demicheleite-(Br) (BiSBr) (space group Pnma) | r²SCAN+rVV10 | elastic constant (C11) 38.1 GPa | elastic constant (C12) 14.9 GPa | elastic constant (C13) 16.7 GPa | elastic constant (C22) 66.9 GPa | elastic constant (C23) 21.6 GPa | elastic constant (C33) 31.6 GPa
La5Se6 (space group C2/m) | r²SCAN+rVV10 | elastic constant (C46) 20.4 GPa
ZnC2O4N4H6 (space group Pc, No. 7) | r²SCAN+rVV10 | elastic constant (C44) 15.3 GPa | elastic constant (C55) 21.6 GPa | elastic constant (C66) 19.4 GPa | elastic constant (C15) 13.7 GPa | elastic constant (C25) 7.1 GPa | elastic constant (C35) 14.2 GPa
half-Heusler HfCoSb (space group F-43m, No. 216) | DFT (r2SCAN) | elastic constant (C11) 301 GPa | elastic constant (C12) 79.1 GPa | elastic constant (C44) 80.5 GPa
MgZn2TeO6 (space group C2/c, No. 15) | DFT (r2SCAN) | elastic constant (C46) -17.2 GPa
Ta4W5 (space group P-3m1, No. 164) | DFT (r2SCAN) | elastic constant (C11) 370 GPa | elastic constant (C12) 219 GPa | elastic constant (C13) 198 GPa | elastic constant (C33) 408 GPa | elastic constant (C44) 103 GPa | elastic constant (C14) 17.0 GPa
Sc4SbTe3 (space group I4/mmm) | r²SCAN+rVV10 | elastic constant (C11) 172 GPa | elastic constant (C12) 21.3 GPa | elastic constant (C13) 21.4 GPa | elastic constant (C33) 158 GPa | elastic constant (C44) 22.7 GPa | elastic constant (C66) 22.4 GPa
HfCo6Ga6 (space group Immm) | DFT (r2SCAN) | elastic constant (C44) 69.0 GPa | elastic constant (C55) 87.8 GPa | elastic constant (C66) 74.2 GPa
Sr3Pd2O6 (space group C2/c, No. 15) | DFT (r2SCAN) | elastic constant (C44) 54.6 GPa | elastic constant (C55) 65.8 GPa | elastic constant (C66) 51.1 GPa | elastic constant (C15) 11.1 GPa | elastic constant (C25) 0.6 GPa | elastic constant (C35) -1.9 GPa
Y4Ni3Ga (space group Pmm2, No. 25) | DFT (r2SCAN) | elastic constant (C11) 94.4 GPa | elastic constant (C12) 66.1 GPa | elastic constant (C13) 58.7 GPa | elastic constant (C22) 110 GPa | elastic constant (C23) 68.7 GPa | elastic constant (C33) 99.1 GPa
YPt3Al2 (space group P63/mmc) | DFT (r2SCAN) | elastic constant (C11) 274 GPa | elastic constant (C12) 129 GPa | elastic constant (C13) 98.8 GPa | elastic constant (C33) 201 GPa | elastic constant (C44) 73.4 GPa
BaCuTeO6 (space group P312, No. 149) | DFT (r2SCAN) | elastic constant (C11) 180 GPa | elastic constant (C12) 80.1 GPa | elastic constant (C13) 55.7 GPa | elastic constant (C33) 122 GPa | elastic constant (C44) 35.6 GPa | elastic constant (C15) -16.4 GPa